Calculated properties

Task: estimate the r2SCAN result for SrThNi4Ge2As2 [P4/mmm].
Answer: shear modulus 44 GPa and Young's modulus 111 GPa

Task: estimate the r2SCAN+rVV10 result for LaTeI [Pnma, No. 62].
Answer: shear modulus 16 GPa and Young's modulus 42 GPa

Q: What does r2SCAN give for BaZr4N6 [C2/c]?
A: The shear modulus is 49 GPa and the Young's modulus is 132 GPa.

Q: What does r2SCAN+rVV10 give for AcSb [Fm-3m, No. 225]?
A: The shear modulus is 33 GPa and the Young's modulus is 82 GPa.

Q: What does r2SCAN give for Co2GeSi3 [R-3m]?
A: The shear modulus is 67 GPa and the Young's modulus is 177 GPa.

Task: estimate the r2SCAN result for SnIr2Ti2S [I-42d, No. 122].
Answer: shear modulus 59 GPa and Young's modulus 157 GPa

Q: What does r2SCAN give for MoOsB4 [Pmmn]?
A: The shear modulus is 267 GPa and the Young's modulus is 630 GPa.

Q: What does r2SCAN give for Nb3Ca2CsO10 [P2_1/c, No. 14]?
A: The shear modulus is 52 GPa and the Young's modulus is 131 GPa.